First-principles data

Task: estimate the optB88-vdW//rev-vdW-DF2 result for the reaction H2* → 2 H* on Ru(0001) precovered with 1.9 PhEt per nm² (1.59 nm² cell, PhEt: ethylbenzene) (remark: the same calculation in rev-vdW-DF2 missed its lab check on clean surfaces' barriers; the clean surface's cell may differ in width).
Answer: energy of the transition state less that on the clean surface, both relative to the gas 0.15 eV

Q: What does RPBE//rev-vdW-DF2 give for the reaction SiF4* → SiF3* + F* on Mo(321) precovered with 16.2 Si per nm² (1.11 nm² cell) (remark: the clean surface's value is doubtful; it binds differently on the clean surface)?
A: The energy of the transition state less that on the clean surface, both relative to the gas is 1.19 eV.